Calculated properties

Crystal & Symmetry & Case & Method & Remark & E$_{form}$ [eV per atom] & lab value \\
\hline
NiMg$_{2}$Te$_{3}$ & P6$_{3}$22 & - & r2SCAN meta-GGA & not the ground state; doubtful & -0.54 & - \\
PbGeSi$_{16}$C$_{2}$ & Cm & - & SCAN+rVV10 & doubtful: it includes the strain energy of another functional's geometry & 0.28 & - \\
cubic Zr$_{2}$C & - & - & DFT-LDA & doubtful: it includes the strain energy of another functional's geometry & -0.72 & - \\
BaTiO3 & C2221 & - & SevenNet-0 (machine-learned potential) & - & -3.14 & BaTiO3 (P4mm): formation enthalpy = -1659.8 kJ/mol (298 K) \\
Sc4AgZn & P4/mmm & - & PET-MAD-S 1.6 (machine-learned potential) & - & -0.22 & - \\
XA-type AlFeMn$_{2}$ & - & - & r2SCAN meta-GGA & doubtful & -0.04 & - \\
Hf2ZrTiIr8Zn4 & Imm2 & - & AM05 & doubtful: it includes the strain energy of another functional's geometry & -0.60 & - \\
In$_{2}$AgCa$_{3}$ & P4/mmm & - & rev-vdW-DF2 & doubtful: it includes the strain energy of another functional's geometry & -0.45 & - \\
Ga$_{2}$Rh$_{3}$V & P4/mmm & - & r2SCAN+SOC & doubtful: it includes the strain energy of another functional's geometry & -0.62 & - \\
ZnNi$_{2}$Y & Pmma & - & r2SCAN meta-GGA & - & -0.41 & - \\
ScSeS & C2/m & - & GGA-PBEsol & - & -1.53 & - \\
Sn$_{11}$Si & C2 & - & BEEF-vdW & doubtful: it includes the strain energy of another functional's geometry & 0.14 & - \\
MoNbCr$_{2}$N$_{4}$ & P3m1 & - & MACE-MPA-0 (machine-learned potential) & - & -0.54 & - \\
CuC3NH4I & P-1 & sheet, 1 layer & SOGGA & doubtful: it includes the strain energy of another functional's geometry & -0.13 & - \\
BiS$_{2}$ & C2/m & - & r2SCAN+D3(BJ) & - & -0.43 & - \\
RuUB$_{4}$ & Cmmm & - & r2SCAN meta-GGA & - & -0.54 & - \\